1. Sc12Pt6Bi [Im-3]: r2SCAN meta-GGA Sc 3d partial density of states at the Fermi level per eV per Sc atom 0.65, Pt 5d partial density of states at the Fermi level per eV per Pt atom 0.076, Bi 6s partial density of states at the Fermi level per eV per Bi atom 0.017, Bi 6p partial density of states at the Fermi level per eV per Bi atom 0.12
2. MnSn5Se6 [C2/m]: r2SCAN+rVV10 shear modulus 27.2 GPa, tensile modulus 69.4 GPa, Poisson's ratio 0.28, ρ 6.01 g cm⁻³, bulk modulus B 51.8 GPa, AU 2.6
3. Sr2Ag5Zn12 [R-3m]: r2SCAN meta-GGA Sr 4d partial density of states at the Fermi level per eV per Sr atom 1.04, Ag 4d partial density of states at the Fermi level per eV per Ag atom 0.044, Zn 3d partial density of states at the Fermi level per eV per Zn atom 0.007
4. NiV2O6 [Amm2]: r2SCAN+U zz component of the Ni electric-field-gradient tensor in its principal axis system 5.21 ×10²¹ V/m², nickel electric field gradient (EFG) asymmetry parameter 0.08, magnitude of the Ni quadrupole coupling constant 20.4 MHz, highest nuclear quadrupole resonance frequency of nickel 10.2 MHz